Simulation summary

A Si atom (bonded to 3 H and Cl, and to O of the surface) of intact adsorbed SiH3Cl on non-crystalline Al2O3 carrying 7.2 OH per nm² of surface (coverage 0.90 per nm²) was studied in PBEsol ΔSCF on r2SCAN+rVV10 geometries (remark: not checked against measurements; one small patch, and a learned potential made the glass; the surface is metastable, as it has a lower form; a bond of the surface opens), where its ΔBE(Si 2p3/2) vs. Si bonded to 3 H and Cl in SiH3Cl(g) equals -1.63 eV.
Within HSE06, one N atom replacing one O atom in amorphous In-Zn oxide (In:Zn atomic ratio 1:1) (at an O site originally bonded to Zn at 1.95 Å, In at 2.05 Å, In at 2.11 Å) (remark: a learned potential made the glass; not checked against measurements, and a related check on crystals missed; one site in one model) is found to have a (1-/1+) CTL above the VBM of 1.86 eV.
Within RPBE//r2SCAN+rVV10, the etch reaction 1/2 In2O3(s) + 3 HCl(g) + PMe3(g) → InCl3(PMe3)(g) + 1.5 H2O(g) of bulk solid phase of In2O3 [Ia-3] (remark: only r2SCAN+rVV10 has a lab check's verdict; the last uptake includes an O atom's return to its site) is found to have a total reaction energy per atom removed of -2.33 eV.
Within PBEsol, Al-for-Ru substitution at the Σ7 (321)[-111] STGB of CsCl-type RuAl (one antisite atom per 1.00 nm²) (remark: not checked against measurements) is found to have a solute binding energy at the most stable site relative to a substitutional site in bulk RuAl, negative if bound of -0.65 eV.
monoclinic (P21/c) ZrO2 with Y on 3.12% of the cation sites and Ta on 3.12% of the cation sites (stress-free, one quasi-random Zr30YTaO64 cell) was studied in r2SCAN (remark: not checked against measurements), where its tr(ε_∞)/3 equals 4.85.
An O atom (bonded to 2 Hf at 2.05 to 2.12 Å and 2 Ta at 2.27 to 2.49 Å; 1.8 Å into the monoclinic HfO2(001) from the electrode's outer plane) in a stack of monoclinic-phase HfO2(001) capacitor with TaN(001) electrodes was studied in r2SCAN (remark: one small model of the interface; the stack has a lower, rebuilt form), where its ground-state net Bader charge on the oxygen atom equals -1.37 e and its screening charge (electrons gained) on the core-hole atom in bands within roughly 1 eV of E_F equals 0.01.
Within r2SCAN, a Ga atom (bonded to 4 O; 3.18 Å from the defect) at interstitial H (charge -1; as H on metal; nearest metals Ga at 1.5 Å, Ga at 2.5 Å, In at 2.5 Å, Ga at 3.0 Å and Ga at 3.2 Å) in amorphous In-Ga oxide (In:Ga = 1:5) (remark: not checked against measurements; a learned potential made the glass; usually not the lowest form at this charge; includes a lasting rearrangement of the glass; without the cell's charged background, about 0.2 eV higher per unit of positive charge; with the core hole its sign may differ) is found to have a Ga 1s BE shift (initial state only) vs. mean Ga BE of the defect-free film of 0.22 eV and a ΔE_B(Ga 1s, initial state) with respect to the same site in the defect-free cell of 0.01 eV.
Within transition-state theory on ωB97M-V//r2SCAN+rVV10, the reaction [C2H3O2]* + Hf(OiPr)4 → OiPr* + [C2H3O2]Hf(OiPr)3 (Hf(OiPr)4 = tetraisopropoxohafnium) at a full inhibitor layer of acetic acid (bound by AcOH + OH* → C2H3O2* + H2O; 3.4 per nm²) on non-crystalline SiO2 with 4.1 surface OH groups per square nanometer (1.45 nm² cell, gas at 10 Pa) (remark: not checked against measurements; an unconfirmed saddle; one patch of a glass that a learned potential made; the slab has a lower form; with estimated vibrations) is found to have a base-10 logarithm of the unimolecular rate constant from the adsorbed state in s⁻¹ at 250 °C of 5.5.
Within ωB97M-V//ωB97X-D3(BJ), the gas-phase dissociative electron attachment e⁻ + SnCl2(OH) → SnCl2 + OH⁻ (remark: not checked against measurements) is found to have a 0 K thermochemical limit for the reaction of 0.13 eV.
HCl on GaN(10-10) where each outermost Ga holds one NH2 and each outermost N holds one H (coverage 1.01 per nm², intact) was studied in HSE06-D3//r2SCAN+rVV10 (remark: not checked against measurements; at best metastable, as a reacted form is lower in r2SCAN+rVV10), where its adsorbate binding energy E_b (more negative = stronger binding) equals -0.21 eV.
Within r2SCAN with semicore states, an O atom (bonded to 1 In and 2 Ga at 1.83 to 2.14 Å) in amorphous In-Ga mixed oxide with a molar In-to-Ga ratio of 3:1 (defect-free, quenched sample 4) (remark: such values missed their lab check; a learned potential made the glass) is found to have a ¹⁷O C_Q of 5.15 MHz.
Zn substituted at the Ta position in non-crystalline TaN (mean over sites) was studied in RPBE on r2SCAN geometries (remark: not checked against measurements; a learned potential made the glass; some hops differ from the host atom's; only 2 sites gave a value; sites were chosen for an easy hop of the host's atom), where its binding energy with an adjacent tantalum vacancy, positive when binding is favorable equals -0.03 eV.